DFT results

With HSE06 on r2SCAN+rVV10 geometries, we obtain for tetragonal (P42/nmc) ZrO2 with Y on 12.5% of the cation sites and compensating vacancies on 3.12% of the O sites, with the dopants filling adjacent cation planes in turn, normal to the polar phase's b axis (stress-free, Zr28Y4O62 cell) (remark: the same calculation in r2SCAN+rVV10 missed its lab check; the polar phase is strongly distorted) an energy difference from the polar Pca2_1 phase, E − E(Pca2_1) of -13.7 meV per formula unit.
With DFT-LDA, we obtain for Lu-substituted Pbca ZrO2 (antipolar orthorhombic), Lu/(all cations) = 6.25%, compensating O vacancy site fraction = 1.56% (zero external stress, random alloy modelled by one Zr30Lu2O63 SQS) (remark: not checked against measurements) an energy difference from the polar Pca2_1 phase, E − E(Pca2_1) of -9.2 meV per formula unit.
With HSE06 on r2SCAN+rVV10 geometries, we obtain for antipolar ZrO2 (orthorhombic, Pbca, No. 61) with cation-site occupancies of 12.5% Al and 6.25% Ge and a compensating O-site vacancy fraction of 3.12% (zero external stress, random alloy modelled by one Zr26Al4Ge2O62 SQS) (remark: not checked against measurements; the polar phase is strongly distorted) an energy difference from the polar Pca2_1 phase, E − E(Pca2_1) of -4.2 meV per formula unit.
With r²SCAN, we obtain for monoclinic ZrO2 (P21/c) with compensating vacancies on 1.56% of the O sites and 6.25 cat.% Y successively filling adjacent cation planes perpendicular to the b axis of the polar phase (fully relaxed Zr30Y2O63 supercell) (remark: not checked against measurements) an energy difference from the polar Pca2_1 phase, E − E(Pca2_1) of -43.2 meV per formula unit.
With HSE06 on r2SCAN+rVV10 geometries, we obtain for 25 cat% Zr-doped t-HfO2 (P42/nmc) with dopants filling, one after another, neighboring cation layers normal to the polar-phase a axis (fully relaxed Hf24Zr8O64 supercell) (remark: the same calculation in r2SCAN+rVV10 missed its lab check) an energy difference from the polar Pca2_1 phase, E − E(Pca2_1) of 65.5 meV per formula unit.
With r²SCAN, we obtain for Sc-doped m-Hf0.5Zr0.5O2 (P21/c), 18.8 cat% Sc, with 4.69% compensating O vacancies (zero external stress, random alloy modelled by one Hf13Zr13Sc6O61 SQS) (remark: not checked against measurements; the polar phase is strongly distorted; a more distorted form of the stress-free polar phase is lower) an energy difference from the polar Pca2_1 phase, E − E(Pca2_1) of -52.3 meV per formula unit.
Calculations on (La, W) co-doped monoclinic HfO2 (P21/c) with 12.5% La and 6.25% W on the cation sites (zero external stress, random alloy modelled by one Hf26La4W2O64 SQS) with r²SCAN (remark: not checked against measurements; the monoclinic phase is strongly distorted) yield an energy difference from the polar Pca2_1 phase, E − E(Pca2_1) of -49.3 meV per formula unit.
Calculations on monoclinic (P21/c) HfO2 with Al on 12.5% of the cation sites and compensating vacancies on 3.12% of the O sites, with the dopants filling adjacent cation planes in turn, normal to the polar phase's b axis (stress-free, Hf28Al4O62 cell) with GGA-PBEsol (remark: not checked against measurements) yield an energy difference from the polar Pca2_1 phase, E − E(Pca2_1) of -57.0 meV per formula unit.
Calculations on non-polar orthorhombic (Pbcn) HfO2 with Se on 6.25% of the anion sites (stress-free, Hf32O60Se4 cell) with HSE06 on r2SCAN+rVV10 geometries (remark: not checked against measurements) yield an energy difference from the polar Pca2_1 phase, E − E(Pca2_1) of -68.8 meV per formula unit.
With DFT-LDA, we obtain for monoclinic (P21/c) HfO2 with Gd on 12.5% of the cation sites, Ti on 6.25% of the cation sites and compensating vacancies on 3.12% of the O sites (stress-free, one quasi-random Hf26Gd4Ti2O62 cell) (remark: not checked against measurements; the polar phase is strongly distorted) an energy difference from the polar Pca2_1 phase, E − E(Pca2_1) of -16.5 meV per formula unit.
With GGA-PBEsol, we obtain for tetragonal (P42/nmc) HfO2:Sc,F with Sc at a cation-site fraction of 12.5% and F at an anion-site fraction of 6.25% (zero external stress, random alloy modelled by one Hf28Sc4O60F4 SQS) (remark: the same calculation in r2SCAN+rVV10 missed its lab check; the tetragonal cell is distorted, and is tetragonal only on average) an energy difference from the polar Pca2_1 phase, E − E(Pca2_1) of 43.8 meV per formula unit.
Calculations on tetragonal (P42/nmc) HfO2 with Sn on 3.12% of the cation sites and uncompensated vacancies on 3.12% of the O sites (stress-free, one quasi-random Hf31SnO62 cell) with GGA-PBEsol (remark: the same calculation in r2SCAN+rVV10 missed its lab check; the tetragonal cell has distorted in this method) yield an energy difference from the polar Pca2_1 phase, E − E(Pca2_1) of 37.2 meV per formula unit.
With r²SCAN, we obtain for monoclinic (P21/c) ZrO2 with La on 6.25% of the cation sites and compensating vacancies on 1.56% of the O sites, with the dopants filling adjacent cation planes in turn, normal to the polar phase's b axis (stress-free, Zr30La2O63 cell) (remark: not checked against measurements) an energy difference from the polar Pca2_1 phase, E − E(Pca2_1) of -27.5 meV per formula unit.
Calculations on Er-doped m-HfO2 (P21/c), 18.8 cat% Er, with 4.69% compensating O vacancies (zero external stress, random alloy modelled by one Hf26Er6O61 SQS) with r2SCAN+rVV10 (remark: not checked against measurements; the polar phase is strongly distorted) yield an energy difference from the polar Pca2_1 phase, E − E(Pca2_1) of -3.1 meV per formula unit.
Calculations on Zr-doped monoclinic HfO2 (P21/c) with 75% of cation sites substituted (zero external stress, random alloy modelled by one Zr24Hf8O64 SQS) with r²SCAN (remark: not checked against measurements) yield an energy difference from the polar Pca2_1 phase, E − E(Pca2_1) of -53.0 meV per formula unit.
Calculations on indium and tantalum co-doped tetragonal-phase HfO2 (P42/nmc), at 3.12% and 3.12% of cation sites, respectively (zero external stress, random alloy modelled by one Hf30InTaO64 SQS) with r2SCAN+rVV10 (remark: this method missed its lab check) yield an energy difference from the polar Pca2_1 phase, E − E(Pca2_1) of 77.8 meV per formula unit.
With GGA-PBEsol, we obtain for antipolar orthorhombic (Pbca) HfO2 with N on 3.12% of the anion sites and compensating vacancies on 1.56% of the O sites (stress-free, Hf32O61N2 cell) (remark: not checked against measurements) an energy difference from the polar Pca2_1 phase, E − E(Pca2_1) of -13.5 meV per formula unit.
Calculations on tetragonal (P42/nmc) ZrO2 with Gd on 6.25% of the cation sites and Nb on 6.25% of the cation sites (stress-free, one quasi-random Zr28Gd2Nb2O64 cell) with HSE06 on r2SCAN+rVV10 geometries (remark: the same calculation in r2SCAN+rVV10 missed its lab check) yield an energy difference from the polar Pca2_1 phase, E − E(Pca2_1) of 11.1 meV per formula unit.
With DFT-LDA, we obtain for tetragonal (P42/nmc) HfO2 doped with 12.5 at.% Te (cation basis) (zero external stress, random alloy modelled by one Hf28Te4O64 SQS) (remark: the same calculation in r2SCAN+rVV10 missed its lab check; the tetragonal cell is distorted, and is tetragonal only on average) an energy difference from the polar Pca2_1 phase, E − E(Pca2_1) of 75.2 meV per formula unit.
With r2SCAN+rVV10, we obtain for antipolar Hf0.5Zr0.5O2 (orthorhombic, Pbca, No. 61) with cation-site occupancies of 6.25% Al and 6.25% Y and a compensating O-site vacancy fraction of 3.12% (zero external stress, random alloy modelled by one Hf14Zr14Al2Y2O62 SQS) (remark: not checked against measurements) an energy difference from the polar Pca2_1 phase, E − E(Pca2_1) of -17.6 meV per formula unit.
With r²SCAN, we obtain for Ni-doped m-ZrO2 (P21/c), 3.12 cat% Ni, with 1.56% compensating O vacancies (zero external stress, random alloy modelled by one Zr31NiO63 SQS) (remark: not checked against measurements) an energy difference from the polar Pca2_1 phase, E − E(Pca2_1) of -44.8 meV per formula unit.
With GGA-PBEsol, we obtain for lanthanum and molybdenum co-doped tetragonal-phase HfO2 (P42/nmc), at 12.5% and 6.25% of cation sites, respectively (zero external stress, random alloy modelled by one Hf26La4Mo2O64 SQS) (remark: the same calculation in r2SCAN+rVV10 missed its lab check; the tetragonal cell is distorted, and is tetragonal only on average) an energy difference from the polar Pca2_1 phase, E − E(Pca2_1) of -18.8 meV per formula unit.
With DFT-LDA, we obtain for HfO2 in the tetragonal P42/nmc structure with Ba replacing 3.12% of the cations, charge-balanced by vacancies on 1.56% of the O sites (zero external stress, random alloy modelled by one Hf31BaO63 SQS) (remark: the same calculation in r2SCAN+rVV10 missed its lab check; the tetragonal cell is distorted, and is tetragonal only on average) an energy difference from the polar Pca2_1 phase, E − E(Pca2_1) of 43.8 meV per formula unit.
Calculations on gadolinium-doped o-HfO2 (Pbcn), dopant content 6.25% of cation sites, compensating oxygen-vacancy content 1.56% of oxygen sites (zero external stress, random alloy modelled by one Hf30Gd2O63 SQS) with GGA-PBEsol (remark: not checked against measurements) yield an energy difference from the polar Pca2_1 phase, E − E(Pca2_1) of 83.3 meV per formula unit.